Computed values

| Formula | Symmetry | Theory | Transverse sound velocity vt of the polycrystalline aggregate [km/s] | Elastic-constant Debye temperature TD [K] |
|---|---|---|---|---|
| Ga3Bi3Te4Se2 | P-1 | DFT-PBEsol | 1.924 | 208.5 |
| GePbSi2C3Sn | Cm | PET-OMat-S (machine-learned potential) | 2.987 | 391.7 |
| YAgSe2 | C2/m | DFT-PBEsol | 1.832 | 209.3 |
| Ca6STeSe4 | C2/m | DFT-PBEsol | 2.955 | 330.0 |
| K2PtSeS | C2/c | rev-vdW-DF2 | 1.909 | 214.7 |
| TaNbV | Imma | PET-OMAD-S (machine-learned potential) | 1.868 | 248.2 |
| ordered ZrTe0.75S0.25 | Pm | DFT-PBEsol | 2.390 | 283.3 |
| Rb3AuI2 | Immm | HSE03 | 1.123 | 101.2 |
| ordered Mg0.25Cd0.75Se0.5Te0.5 | Amm2 | DFT-PBEsol | 1.638 | 175.3 |
| ZrAgPdAu | Pmmm | DFT-PBEsol | 1.423 | 185.4 |
| MgScZnGa | Pmmm | DFT-PBEsol | 3.049 | 386.5 |
| Ba2SrPd6Sn3 | C2/m | PET-MAD-S 1.6 (machine-learned potential) | 1.764 | 200.4 |
| In6AlAsSb6 | Imm2 | DFT-PBEsol | 2.007 | 208.3 |
| Cs3Li2I5 | Imm2 | DFT-PBEsol | 1.206 | 117.1 |
| ordered BeZnTe0.5Se1.5 | C2 | PET-MAD-S 1.6 (machine-learned potential) | 2.752 | 329.1 |
| Ni2PtAu9 | C2/m | EAM (force field) | 1.361 | 182.7 |